Calculated properties

HSE06 on r²SCAN geometries gives a Zn atom (neighbours O at 1.94, 1.99, 2.01 and 2.02 Å; nearest metal Zn at 2.92 Å; 2.48 Å from the defect) at interstitial H (charge 0; as H on metal; nearest metals Zn at 1.8 Å, Zn at 1.8 Å, Zn at 2.5 Å, Zn at 2.6 Å and Ga at 2.8 Å) in reduced-density amorphous InGaZnO4 (ρ = 5.53 g cm⁻³) (remark: a learned potential made the glass; the structure isn't a minimum in HSE06; this form is never the stable one in HSE06) a net s spin on the atom (in its PAW sphere) of -0.002 electrons, a net p spin on the atom (in its PAW sphere) of -0.002 electrons and a net d spin on the atom (in its PAW sphere) of 0.003 electrons.